Simulation summary

formula & space group & system & theory & remark & ionization potential [eV] \\
\hline
Ga$_2$SrTe$_4$ & Cccm & (010) facet, top layer half a plane of Sr, then Te, from the bulk band edges & HSE06 hybrid DFT & - & 4.26 \\
AgDySe$_2$ & P2$_1$2$_1$2$_1$ & (001) facet, top layer Se, then DyAg, Se and Se, from the bulk band edges & r2SCAN meta-GGA & 4f levels left out & 6.03 \\
MgRh2SnO6 & R3 & (10-11) surface, ending in half a plane of O over Rh, O, O and Sn, from the bulk band edges & r2SCAN meta-GGA & - & 5.80 \\
Ba$_2$BiIrO$_6$ & P$\bar{1}$ & (110) facet, top layer 2 O, then BiIr, from the bulk band edges & r2SCAN meta-GGA & - & 4.62 \\
Cr$_2$K$_2$O$_8$Pb & R$\bar{3}$m & (01$\bar{1}$2) facet, top layer O, then K, from the bulk band edges & r2SCAN meta-GGA & - & 6.53 \\
InAlVF6 & P312 & (11-20) surface, ending in F over F, from the bulk band edges & HSE06 hybrid DFT & - & 5.06 \\
PbTe2 & Pa-3 & (110) surface, ending in half a plane of Pb2Te2 over Te, from the bulk band edges & HSE06 hybrid DFT & - & 4.20 \\
Al$_2$Cu$_2$SeTe$_3$ & C2 & (20$\bar{1}$) facet, top layer Te, then Al, from the bulk band edges & HSE06 hybrid DFT & - & 5.44 \\
BaMg2Bi2 & I4/mmm & (101) surface, ending in Bi over Mg, from the bulk band edges & HSE06 hybrid DFT & - & 4.35 \\
orthorhombic perovskite calcium zirconium oxide & - & (100) facet, top layer 2 O, then CaO, from the bulk band edges & r2SCAN meta-GGA & - & 6.73 \\
spinel MnS$_4$Sc$_2$ & - & (100) facet, top layer half a plane of Mn, then Sc$_2$S$_4$, from the bulk band edges & HSE06 hybrid DFT & - & 6.31 \\
CaMgSnO4 & Imma & (110) surface, ending in half a plane of Ca over 2 O, from the bulk band edges & HSE06 hybrid DFT & - & 6.46 \\
rubidium tetrathiotungstate & Pnma & (101) facet, top layer Rb, then 2 S and S, from the bulk band edges & HSE06 hybrid DFT & - & 5.53 \\
potassium erbium double sulfate & P2$_1$/c & (021) facet, top layer K (out of KS), then O, O, K, O, S (out of KS) and S, from the bulk band edges & r2SCAN meta-GGA & 4f levels left out & 7.25 \\
Be2SeS & I-42d & (103) surface, ending in half a plane of Be over Se, from the bulk band edges & r2SCAN meta-GGA & - & 6.49 \\
Ag$_2$CdGeSe$_2$Te$_2$ & C2 & (20$\bar{1}$) facet, top layer Te, then Ge, from the bulk band edges & HSE06 hybrid DFT & - & 5.65 \\
GaAlN2 & Pmc21 & (100) surface, ending in AlN over GaN, from the bulk band edges & HSE06 hybrid DFT & - & 6.55 \\
tellurium trioxide & R$\bar{3}$c & (0001) facet, top layer half a plane of O, then Te, from the bulk band edges & HSE06 hybrid DFT & - & 10.07 \\
Zr2Ru3Sb2 & R3m & (01-12) surface, ending in 2 Sb over 2 Ru, from the bulk band edges & r2SCAN meta-GGA & - & 4.68 \\
CdHgSe$_2$ & I$\bar{4}$2d & (110) facet, top layer CdHgSe2, then CdHgSe2, from the bulk band edges & r2SCAN+rVV10 & - & 5.72 \\
LaCu2O4 & I41/a & (211) surface, ending in Cu over O, from the bulk band edges & HSE06 hybrid DFT & - & 5.16 \\
Cd3BeSe4 & P-43m & (100) surface, ending in half a plane of Cd over 2 Se, from the bulk band edges & HSE06 hybrid DFT & - & 5.88 \\
ZrTiO4 & P2/c & (10-1) surface, ending in O over ZrTiO2, from the bulk band edges & HSE06 hybrid DFT & - & 8.09 \\
Ni3V2O8 & Cmce & (010) surface, ending in half a plane of NiO2 over NiVO2, from the bulk band edges & HSE06 hybrid DFT & - & 7.32 \\